Calculated properties

PBEsol on r2SCAN geometries gives Al on N's site (2.6 Å into the amorphous HfO2 from the electrode's outer plane; nearest its centre are Al at 0.0 Å, O at 1.8 Å and O at 1.9 Å) in a stack of amorphous HfO2 sandwiched between TiN(001) electrodes (remark: atoms' shifts narrowly missed their lab check; one small model of the interface; the stack has a lower, rebuilt form; includes a wider rearrangement of the stack; atoms move off their sites) an initial-state ΔBE(Ti 2p) due to the defect (single atom, lower ΔBE of 2 site types 3.5 Å from defect center) of -0.40 eV, an initial-state contribution to the defect-induced Ti 2p binding-energy shift ΔEB of an individual atom 3.5 Å from the defect center (algebraically higher of 2 distinct shifts at that distance) of -0.26 eV, an initial-state shift in the 1s binding energy of one oxygen atom caused by the defect centered 3.5 Å away of 0.12 eV and an initial-state shift in the 4f binding energy of one hafnium atom caused by the defect centered 3.5 Å away of 0.74 eV.